Crystal  Space group  System  measured  Theory  Remark  Result
ScAgSe₂  R3m  +3% [0001] uniaxial strain, lateral dimensions fixed  -  DFT (r2SCAN)  without LO-TO splitting  highest zone-center phonon frequency 275 cm⁻¹
BaSrCa₂P₂O  I4mm  +1% uniaxial strain parallel to [001]  -  MACE-MPA-0 (machine-learned potential)  without LO-TO splitting  highest zone-center phonon frequency 382 cm⁻¹
MgAuPd₂  P4/mmm  -  -  hybrid DFT (HSE06)  -  volume 15.9 Å³ per atom
Cu₃Au₂Sn  C2/m  (010) biaxial strain, ε∥ = -3%, ε⊥ = 0  -  DFT-PBEsol  -  density of states within about 0.2 eV of the Fermi level 0.290 states/eV per atom; energy relative to the unstrained cell 27.07 meV/atom; mean in-plane stress, positive in tension -10.31 GPa
Mo₆CoCu  Pm3̄  -  -  MACE-MPA-0 (machine-learned potential)  -  shear modulus (Hill average) 90.90 GPa; Young's modulus (Hill average) 244.5 GPa; elastic constant C11 439.2 GPa; elastic constant C12 174.6 GPa; elastic constant C44 70.42 GPa; Poisson's ratio (Hill average) 0.345
Al5N2P2Sb  R3m  -  -  hybrid DFT (HSE06)  -  volume 17.3 Å³ per atom
Cu₂Hg₂In₂Te₃S₃  P1  -  -  PBEsol+D3(BJ)  doubtful: it includes the strain energy of another functional's geometry  formation energy -0.23 eV per atom
LiSrP  P6̄m2  -  -  SevenNet-l3i5 (machine-learned potential)  -  formation energy -0.92 eV per atom
Ba3Sc4O9  R-3  +1.5% biaxial strain in the (11-20) plane  -  r²SCAN+rVV10  -  calculated band gap 3.95 eV
RhPt₂Sn₂  P3̄m1  -  -  DFT (LDA)  -  density of states within about 0.2 eV of the Fermi level 0.574 states/eV per atom
Ba₂ZrGeO₆  P4/mmm  -  -  DFT-PBEsol  -  shear modulus (Hill average) 106.0 GPa; Young's modulus (Hill average) 261.5 GPa; elastic constant C11 300.6 GPa; elastic constant C12 91.29 GPa; elastic constant C13 93.53 GPa
Cd5SSe3Te  R3m  -  -  DFT (LDA)  -  volume 27.3 Å³ per atom
zinc-blende CdS  F-43m  -  CdS (hexagonal, point group 6mm, P63mc): longitudinal speed of sound = 4500 m/s (single crystal, extensional mode), transverse speed of sound = 1800 m/s (single crystal, shear mode); CdS (wurtzite, P63mc): Debye temperature = 215 K (calorimetric, low-temperature limit)  Stillinger-Weber (force field)  -  longitudinal speed of sound in a polycrystal 4.913 km/s; transverse speed of sound in a polycrystal 2.937 km/s; elastic Debye temperature 331.6 K
Ti4PAsBiSb  P2/m  +1.5% biaxial strain in the (001) plane  -  HISS+SOC  -  volume 18.9 Å³ per atom
Cs₂NaInCl₄  P2/m  -  -  r²SCANh  -  calculated band gap 3.71 eV
AgCuTl₂S₄  I4̄  -  -  DFT-PBEsol  -  bulk modulus 62 GPa
thallium(I) telluride  P3̄m1  -  -  PET-OMat-S (machine-learned potential)  -  lowest optical phonon at the zone centre (negative if imaginary) 44.75 cm⁻¹
BaSrMnTeO6  F-43m  -  -  WC  not the ground state  net magnetic moment 0.50 μB per atom
LaScSe3  Pnma  -  -  hybrid DFT (HSE06)  -  mean electron effective mass 0.78 electron masses
Ta5Cr  C2/m  -  -  hybrid DFT (HSE06)  -  formation energy 0.17 eV per atom
BaLaNi₂Sb₂  P3̄m1  -  -  PBEsol+DMFT  -  calculated band gap 0.00 eV
ordered HgS₀.₃₇₅Se₀.₆₂₅  R3m  -  -  DFT-PBEsol  without LO-TO splitting  highest zone-center phonon frequency 267 cm⁻¹
aluminum antimonate  Cmmm  -  -  DFT (LDA)  -  volume 10.1 Å³ per atom
Ti2Al5Ag  Amm2  -  -  DFT (r2SCAN)  -  net magnetic moment 0.09 μB per atom